Simulation summary

[r2SCAN+rVV10] P6_3/mmc NbSe2 (0001)/Im-3m W (110) interface: work of separation = 2.14 J/m², shortest distance across = 2.54 Å, contact potential = 0.79 eV
[r2SCAN+rVV10] P6_3/mcm Mn5Ge3 (0001)/R-3m Sb (0001) interface: work of separation = 1.31 J/m², shortest distance across = 2.74 Å, contact potential = -0.63 eV
[r2SCAN+rVV10] I4mm BaSrTi2O6(100) [perovskite (110)] on Pnma YScO3(100): work of separation = 2.87 J/m², shortest distance across = 1.90 Å, interface dipole = 0.22 eV
[r2SCAN+rVV10] P63/mmc Ru(10-10) on F-43m HoNiSb(110) (remark: this method failed a lab check: work of separation): work of separation = 3.52 J/m²
[r2SCAN+rVV10] Pnma IrSi (101)/Fm-3m HoTe (100) interface: work of separation = 2.23 J/m², shortest distance across = 2.68 Å, contact potential = 1.77 eV
[r2SCAN+rVV10] I4_1/amd Mo2N (001)/Pnnm In4Se3 (010) interface (remark: this method failed a lab check: work of separation): work of separation = 0.98 J/m²
[r2SCAN+rVV10] R-3m RbSmSe2(0001) on P-3m1 ZrS2(0001): work of separation = 0.40 J/m², shortest distance across = 3.23 Å, interface dipole = -3.60 eV
[r2SCAN+rVV10] I-42d ZnGeP2 (110)/Fm-3m CaF2 (110) interface: work of separation = 0.71 J/m², shortest distance across = 1.92 Å, interface dipole = 2.25 eV
[r2SCAN+rVV10] Ir (111) bonded to corundum-type In2O3 (0001) (remark: this method failed a lab check: a work of adhesion's change between two substrates): work of separation = 1.23 J/m², work of adhesion (at most twice the metal's surface energy) = 1.23 J/m², contact angle = 125 degrees
[r2SCAN+rVV10] P-3m1 CaMg2N2 (0001)/F-43m BN (110) interface: work of separation = 0.84 J/m², shortest distance across = 1.45 Å, interface dipole = -1.61 eV
[r2SCAN+rVV10] Pnma GeS (100)/P4_2/mnm TiO2 (101) interface: work of separation = 0.37 J/m², shortest distance across = 2.78 Å, interface dipole = 0.12 eV
[r2SCAN+rVV10] C2/m NbSb2 (20-1)/Pmmn CuTe (001) interface: work of separation = 0.33 J/m², shortest distance across = 3.34 Å, contact potential = 0.23 eV
[r2SCAN+rVV10] P6_3/mmc Ti3Al (0001)/Pnma LaRhO3 (110) interface (remark: this method failed a lab check: work of separation): work of separation = 5.05 J/m²
[r2SCAN+rVV10] I4_1/amd Zr9S2 (001)/P2_13 RuSi (100) interface (remark: this method failed a lab check: work of separation): work of separation = 4.23 J/m²
[r2SCAN+rVV10] Fd-3m LiZn(110) on Cmc21 Y3GaO6(110) (remark: this method failed a lab check: work of separation): work of separation = 1.19 J/m²
[r2SCAN+rVV10] F-43m GaP (110)/F-43m ZnTe (110) interface: work of separation = 0.42 J/m², shortest distance across = 2.32 Å, interface dipole = 0.17 eV